First-principles data

splitting of OC(O)CFO* into co-products CFO* and CO2* on the (100) face of iridium; rev-vdW-DF2; C–C distance at the transition state (breaking bond): 1.83 Å; magnitude of the imaginary vibrational wavenumber at the saddle point, slab kept rigid: 446 cm⁻¹; q_Bader(ads) at the TS: -1.01 e; change in forward activation energy on including zero-point energy: -0.12 eV